Calculated properties

formula	case	functional	remark	distance from C to its nearest bonded H neighbour [Å]	max. C-H bond distance [Å]	C-C bond distance [Å]	Δz above the uppermost heavy atom of the adsorbate-free surface [Å]
am-SiO2 with a surface OH concentration of 4.1 per nm²	C atom (in C9H24HfN3; bonded to 3 H and C; one of 3 alike) of the adsorbed product of the step O-H* + Hf(NEtMe)4 → O-Hf(NEtMe)3* + HNEtMe, coverage 0.69 × 10¹⁴ cm⁻²	r2SCAN+rVV10	one small patch, and a learned potential made the glass; the surface is metastable, as it has a lower form; the product may have lower forms	1.09	1.10	1.52	1.3